Task: estimate the PBEsol on HSE06 geometries result for N on O's site next to Ta on Zr's site in monoclinic ZrO2 (space group P21/c) (charge +1, spin 1/2, on the O site with 3 Zr at a mean 2.09 Å, about C1 symmetry, nucleus: Zr with 6 O at 2.06 to 2.25 Å and 1 N at 2.18 Å, 2.18 Å from the atom with the most spin) (remark: not checked against measurements; this charge is never the stable one).
Answer: quadrupole coupling eQVzz/h of ⁹¹Zr -24.0 MHz